Computed values

We ran r2SCAN+rVV10 with HSE06 band edges on a Mg2Si(111)/Ge(111) stack and found that its valence band discontinuity ΔEv (positive if higher in Mg2Si) is -0.599 eV and its conduction band discontinuity ΔEc (positive if higher in Mg2Si) is -0.732 eV.